Calculated properties

Q: What does B2GP-PLYP-D3(BJ)//ωB97X-D3(BJ) give for the gas-phase dissociation Ru(C4H6) → Ru + 1,3-C4H6 (ligand: butadiene) (remark: not checked against measurements; an atom's spin-orbit lowering may be too small)?
A: The bond dissociation energy at 0 K is 2.55 eV.

Task: estimate the rev-vdW-DF2 result for adsorbed Si(CH<sub>3</sub>)<sub>3</sub>(OH) on Ru(0001).
Answer: zero-point energy change on adsorption 0 eV, net Bader charge on the adsorbate 0.01 e, work function change on adsorption (one adsorbate per 1.02 nm²) -1.10 eV and highest harmonic wavenumber of the adsorbate 3559 cm-1

Task: estimate the r²SCAN result for B substituting for As in zinc-blende gallium arsenide (F-43m, #216) (defect charge of -2).
Answer: distance from B to Ga (the 4 nearest Ga) 2.08 Å and stretching force constant between B and Ga (the 4 nearest Ga) 7.8 eV/Å²

Q: What does rev-vdW-DF2//r²SCAN+rVV10 give for SnCl4 adsorbed on Si(110), with one H on each top Si atom (1.25 nm² cell) (remark: not checked against measurements)?
A: The molecular adsorption energy (negative if bound) is -0.34 eV.

Q: What does rev-vdW-DF2//r²SCAN+rVV10 give for the reaction 1/2 N2(g) → N(surface) on clean Al(110) surface after uptake of 13.3 N atoms/nm² (cell area 0.90 nm²) (remark: r2SCAN+rVV10 missed its lab check; a rebuilt layer, which a real surface needn't reach)?
A: The mean reaction energy (from zero up to this coverage) is -2.20 eV and the mean reaction energy (from 8.9 per nm² up to this coverage) is -2.72 eV.

Q: What does PW6B95-D3(BJ)//ωB97X-D3(BJ) give for the vapor-phase ligand metathesis of BF<sub>3</sub> with BCl<sub>3</sub> giving BClF<sub>2</sub> and BCl<sub>2</sub>F (remark: not checked against measurements)?
A: The transition-state enthalpy at 298 K (relative to the separated reactants, singlet path, step 1 of 2) is 59.9 kJ/mol.

Task: estimate the optB88-vdW//rev-vdW-DF2 result for NHN* → N<sub>2</sub>* + H* on the Mo/N-terminated β-Mo<sub>2</sub>N(001) surface (remark: not checked against measurements).
Answer: reaction energy (each species adsorbed separately) -0.20 eV

Task: estimate the LDA result for wurtzite AlN with Zn on 25% of the cation sites and Ta on 12.5% of the cation sites (stress-free, one quasi-random Al30Zn12Ta6N48 cell, uniform polarization reversal through the layered hexagonal structure) (remark: not checked against measurements).
Answer: switching barrier 131.5 meV per formula unit, energy of the reversed state relative to the start, with the dopants left in place -5.7 meV per formula unit and spontaneous polarization (half the charge switched along c) 128.3 μC/cm²

Task: estimate the HSE result for single hydrogen atom at an oxygen vacancy site in amorphous In-Ga-Zn oxide, cation ratio In:Ga:Zn = 5:1:6 (E<sub>F</sub> = CBM, chemical-potential references ½O<sub>2</sub>, ½H<sub>2</sub>) (remark: a learned potential made the glass; not checked against measurements; some of its traps are shallow in r2SCAN, and may ionise in a larger cell).
Answer: standard deviation over sites of the formation energy (charge -1) 0.67 eV

Q: What does PBEsol ΔSCF on r²SCAN+rVV10 geometries give for a Si atom (in C3H9Si; bonded to 3 C, and to O of the surface) of the adsorbed product of the step O-H* + SiMe3(NMe2) → O-SiMe3* + HNMe2 on OH-terminated bixbyite Y<sub>2</sub>O<sub>3</sub>(111) with a bridging OH density of 3.1 nm⁻² (0.52 nm⁻² coverage) (remark: its lab check passed, but had no case like this; the product may have lower forms)?
A: The core-level Si 2p3/2 binding energy (from the vacuum level of the adsorbate-free surface, calibrated to one measured line) is 104.86 eV.

Task: estimate the HSE06 on r²SCAN geometries result for a Zn atom (bonded to 4 O; 3.14 Å from the defect) at interstitial H (charge -1; as a hydroxyl; nearest metals In at 2.6 Å, Zn at 2.6 Å, In at 2.6 Å, In at 2.6 Å and Zn at 2.7 Å) in amorphous 2:1:1 indium-gallium-zinc oxide (remark: such values missed their lab check; a learned potential made the glass; it may ionize in a larger cell; metals trap two of the electrons, and in HSE06 such forms are almost never as stable as charge +1).
Answer: quadrupole coupling C_Q of ⁶⁷Zn 26.5 MHz

Task: estimate the r²SCAN+rVV10 result for the reaction N-[C4H8O]* + Ru(EtCp)(dmpd) → N-Ru(EtCp)* + [C4H8O]dmpd* (Ru(EtCp)(dmpd) = (2,4-dimethylpentadienyl)(ethylcyclopentadienyl)ruthenium) at a full inhibitor layer of butanal (bound by butanal → C4H8O*; 0.9 per nm²) on a-Si<sub>3</sub>N<sub>4</sub> with 4.3 NH<sub>2</sub>/nm² and 4.3 NH/nm² (supercell area of 1.16 nm²) (remark: not checked against measurements; from a constrained structure, not a true saddle; its edge-sharing tetrahedra may be unusually reactive; one patch of a glass that a learned potential made; the slab has a lower form).
Answer: transition-state energy (relative to the separated reactants) 5.48 eV

Q: What does B3LYP-D4/C-PCM give for the aqueous cleavage of the Sn-O bond of Sn(OH)3-OZn(OH)(H2O)2 (a cluster model of an oxide of In, Ga, Zn or Sn, such as IGZO or ITO) by H3PO4 (3 additional explicit water molecules, 1 M etchant, pathway in which the metal first binds the incoming group) (remark: this method missed its lab check; the metal has fewer neighbors than in many solids, so may react far more easily than its film; the metal may hold too few waters; ωB97M-V's barriers on metals are below measured ones; forms with a further bridge, which can be much lower, were left out)?
A: The Gibbs energy rise at 25 °C (between the two points that set ωB97M-V's barrier) is 42.3 kJ/mol.

Task: estimate the rev-vdW-DF2//PBE0-D3(BJ) result for the gas-phase reaction TiF4 → TiF3 + F.
Answer: reaction enthalpy at 298 K 608.6 kJ/mol

Task: estimate the r²SCAN+rVV10 result for w-Al<sub>0.75</sub>Sc<sub>0.25</sub>N:La with La at 8.33% of cation sites ((0001) film, ε<sub>xx</sub> = ε<sub>yy</sub> = +3%, single SQS cell (Al<sub>32</sub>Sc<sub>12</sub>La<sub>4</sub>N<sub>48</sub>)) (remark: this method missed its lab check).
Answer: optical permittivity perpendicular to c 5.33 and optical permittivity along c 5.50

Task: estimate the LAK + Boltzmann transport with a constant mean free path result for Rh2Ga9 (P21/c) (r2SCAN structure, axes b < a < c) (remark: the same calculation in r2SCAN missed its lab check).
Answer: ordinary weak-field Hall coefficient at 295 K (negative if electron-like) (averaged over directions) 1.96 ×10⁻¹⁰ m³/C